Calculated properties

scalar-relativistic LDA run on isolated neutral Co–As diatomic system, lowest-energy state found, classical scattering from the repulsive branch, as a function of c.m. collision energy (remark: not checked against measurements) finished: diffusion cross-section Q⁽¹⁾ at E = 100 eV = 3.53 Å², diffusion cross-section Q⁽¹⁾ at E = 300 eV = 2.27 Å², diffusion cross-section Q⁽¹⁾ at E = 1000 eV = 1.22 Å², diffusion cross-section Q⁽¹⁾ at E = 3000 eV = 0.617 Å²
ωB97X-D3(BJ) run on gaseous GeO(OH)2⁻, doublet, anion of: dihydroxooxogermanium finished: zero-point vibrational energy (ZPVE) = 0.794 eV, lowest vibrational frequency in the harmonic approximation = 201 1/cm, largest harmonic wavenumber = 3860 1/cm
r2SCAN run on Mo at the Σ13 (31-40)[0001] STGB in hcp Ru, one segregated atom for every 0.83 nm² of boundary (remark: this method missed its lab check) finished: E_seg at the most favorable segregation site, relative to a substitutional site in bulk Ru (negative if bound) = -0.38 eV
harmonic transition-state theory on rev-vdW-DF2 run on bond scission N2H4(a) → NH2NH(a) + H(a) on Mo(110) with an ethylbenzene adlayer of 1.1 molecules/nm², 1.75 nm² cell, PhEt: ethylbenzene (remark: this method missed its lab check on clean surfaces' barriers; any barrier to entering the layer is left out) finished: log10 of the reactive sticking probability at 300 °C, assuming no blocking by the layer = 0.0
HSE06 run on rutile tin(IV) oxide, manganese in an interstitial position (remark: a lower state may be missing; less sure for a partly filled d or f shell; the host's gap may be too narrow; this method missed its lab check) finished: transition level ε(+4/+3) measured from the VBM = 0.52 eV, transition level ε(+4/+3) measured down from the CBM = 2.34 eV, transition level ε(+3/+2) measured from the VBM = 2.04 eV, transition level ε(+3/+2) measured down from the CBM = 0.82 eV
r2SCAN+rVV10 run on Al2O3(0001) (α phase, clean surface), C atom (bonded to 3 H and N; one of 6 alike) of intact adsorbed SiH(NMe2)3, adsorbed at an areal density of 0.73/nm² finished: distance from C to its nearest bonded H neighbour = 1.09 Å, longest C–H bond = 1.11 Å, C–N bond length = 1.44 Å, vertical position with respect to the top non-H surface atom prior to adsorption = 2.5 Å
RPBE//PBE0-D3(BJ) run on gas-phase reaction Ir(CH2CHCH2)(CO)3 → Ir(CO)3 + CH2CHCH2 (remark: not checked against measurements) finished: ΔH_rxn at 298 K = 197.2 kJ mol⁻¹
r2SCAN+rVV10 run on polar o-phase (Pca21) ZrO2 (101) film with 8 layers of metal ions and vacuum on both sides, polar axis [001], H2O-covered surfaces (2 H2O/37 Å² each) (remark: not checked against measurements; it may have no barrier to the lower form; only metastable) finished: (d_1,2 − d_bulk)/d_bulk for cation planes numbered from the +P face = -14.9 %, (d_2,3 − d_bulk)/d_bulk for cation planes numbered from the +P face = 5.2 %, (d_3,4 − d_bulk)/d_bulk for cation planes numbered from the +P face = -0.9 %, (d_4,5 − d_bulk)/d_bulk for cation planes numbered from the +P face = 1.6 %, (d_5,6 − d_bulk)/d_bulk for cation planes numbered from the +P face = 0.6 %, (d_6,7 − d_bulk)/d_bulk for cation planes numbered from the +P face = 3.8 %
transition-state theory on PBE0-D3(BJ) run on the gas-phase reaction Ca(NMe2)2 → CaH(NMe2) + MeN=CH2 (remark: not checked against measurements; the saddle lies below the separated products) finished: log10[k∞(200 °C)/s⁻¹] = 0.1, log10[k∞(300 °C)/s⁻¹] = 3.5, log10[k∞(400 °C)/s⁻¹] = 5.8
r2SCAN run on P solute at the fcc Cu Σ5 (001) twist grain boundary, segregation site: most compressed Cu, boundary area per solute atom = 0.64 nm² (remark: this method missed its lab check) finished: segregation energy ΔE_seg from a bulk Cu substitutional site (negative if bound) = 0.00 eV
HSE06 on r2SCAN+rVV10 geometries run on Ce-doped t-Hf0.5Zr0.5O2 (P42/nmc, 18.8% Ce on cation sites), cell and ions relaxed to zero stress, single Hf13Zr13Ce6O64 SQS cell (remark: the same calculation in r2SCAN+rVV10 missed its lab check; the tetragonal cell is distorted, and is tetragonal only on average) finished: ΔE relative to the polar Pca2_1 phase = 14.0 meV per formula unit
r2SCAN+rVV10 run on TiN(111) with a full NH adlayer extending the nitrogen sublattice, N atom (in C6H18HfN3; bonded to 2 C and Hf; accepting an H bond from N; one of 3 alike) of the adsorbed product of the step N-H* + Hf(NMe2)4 → N-Hf(NMe2)3* + HNMe2, adsorbed at an areal density of 1.08/nm² (remark: an idealized termination; the product may have lower forms) finished: distance from N to its nearest bonded C neighbour = 1.44 Å, longest N–C bond = 1.45 Å, N–Hf bond length = 2.09 Å, hydrogen-bond distance to the H of the donor N–H group = 2.20 Å, vertical position with respect to the top non-H surface atom prior to adsorption = 2.7 Å